Simulation summary

formula & space group & case & functional & result \\
\hline
monoclinic V4Rh & C2/m, #12 & - & SevenNet-l3i5 (machine-learned potential) & heat of formation -0.2 eV/atom \\
Mg4AlSn & P4/mmm & (101) surface, 3.9 Å film & DFT-r2SCAN & avg. NN distance rNN 2.800 Å; extent of the slab's atomic coordinates along the surface normal 1.418 Å; minimum nearest-neighbour distance 2.790 Å \\